Sn4Pb3GeSe8, 2D slab by DFT (LDA) (remark: doubtful) => E_mix (reference: SnGeSe2 and SnPbSe2 sheets of the same type) -2.942 meV/atom
Sn2PbGeSe4, 2D slab by SCAN (remark: doubtful: it includes the strain energy of another functional's geometry) => E_mix (reference: SnGeSe2 and SnPbSe2 sheets of the same type) -0.327 meV/atom